crystal	system	functional	result
the first transition state in the aqueous cleavage of the In-O bond of In(OH)2(H2O)-OSn(OH)3 (a cluster model of an oxide of In, Ga, Zn or Sn, such as IGZO or ITO) by HF2⁻	3 further explicit waters, etchant at 1 mol/L, a path on which the metal first binds the new group; at this point: In-F forms and H transfer	B3LYP-D4/C-PCM	In-O distance (bond to the leaving group) 2.129 Å; magnitude of the imaginary frequency 60 cm-1; In-F distance (forming bond) 2.925 Å; angle between the forming bond and the bond to the leaving group 63 degrees
second transition state in the aqueous cleavage of the In-O bond of In(OH)2(H2O)-OIn(OH)2(H2O) (a cluster model of In2O3) by HO2⁻ (keeping its O-O bond)	3 further explicit waters, etchant at 1 mol/L, a path on which the metal first binds the new group; at this point: H transfer	B3LYP-D4/C-PCM	In-O distance (bond to the leaving group) 2.181 Å; magnitude of the imaginary frequency 567 cm-1
2nd TS for In-O cleavage with HF2⁻(aq) as the etching species and the InCl2(H2O)-OIn(OH)2(H2O) cluster standing in for In2O3	3 further explicit waters, etchant at 1 mol/L, a path on which the metal first binds the new group; at this point: In-F forms	B3LYP-D4/C-PCM	In-O distance (bond to the leaving group) 2.140 Å; magnitude of the imaginary frequency 81 cm-1; In-F distance (forming bond) 3.010 Å; angle between the forming bond and the bond to the leaving group 78 degrees
the second transition state in the aqueous cleavage of the In-O bond of InCl2(H2O)-OIn(OH)2(H2O) (a cluster model of In2O3) by HCl	3 further explicit waters, etchant at 1 mol/L, its parts already together, a path on which the metal first binds the new group; at this point: In-O breaks	B3LYP-D4/C-PCM	In-O distance (bond to the leaving group) 3.097 Å; magnitude of the imaginary frequency 79 cm-1